r2SCAN gives Y₂MgIn (space group Fm3̄m) an interband imaginary permittivity ε″ at 3 eV of 13 and an interband imaginary permittivity ε″ at 5 eV of 4.7.
r2SCAN gives Zr₃NiRhPdAl₃ (space group P6̄) an interband imaginary permittivity ε″ at 0.5 eV of 20, an interband imaginary permittivity ε″ at 0.75 eV of 27, an interband imaginary permittivity ε″ at 1 eV of 37, an interband imaginary permittivity ε″ at 1.25 eV of 38, an interband imaginary permittivity ε″ at 1.5 eV of 30 and an interband imaginary permittivity ε″ at 2 eV of 29.
r2SCAN predicts that Y₂IrPdC (space group P4/mmm) has an interband imaginary permittivity ε″ at 0.5 eV of 25, an interband imaginary permittivity ε″ at 0.75 eV of 28, an interband imaginary permittivity ε″ at 1 eV of 18, an interband imaginary permittivity ε″ at 1.25 eV of 14, an interband imaginary permittivity ε″ at 1.5 eV of 14 and an interband imaginary permittivity ε″ at 2 eV of 13.
r2SCAN gives La₆CoRh₂Au (space group R3) an interband imaginary permittivity ε″ at 3 eV of 13 and an interband imaginary permittivity ε″ at 5 eV of 6.0.
r2SCAN predicts that Pd₃VS₄ (space group P4̄3m) has an interband imaginary permittivity ε″ at 3 eV of 9.8 and an interband imaginary permittivity ε″ at 5 eV of 2.7.
r2SCAN predicts that La₂Cu₃Al₅ (space group Ibam) has an interband imaginary permittivity ε″ at 3 eV of 13 and an interband imaginary permittivity ε″ at 5 eV of 9.2.
r2SCAN gives Hf4AuC2Bi (space group P-6m2) an interband imaginary permittivity ε″ at 3 eV of 9.7 and an interband imaginary permittivity ε″ at 5 eV of 11.
r2SCAN predicts that La₂Ni₄InSb₃ (space group P4̄m2) has an interband imaginary permittivity ε″ at 0.5 eV of 48, an interband imaginary permittivity ε″ at 0.75 eV of 27, an interband imaginary permittivity ε″ at 1 eV of 18, an interband imaginary permittivity ε″ at 1.25 eV of 15, an interband imaginary permittivity ε″ at 1.5 eV of 14 and an interband imaginary permittivity ε″ at 2 eV of 15.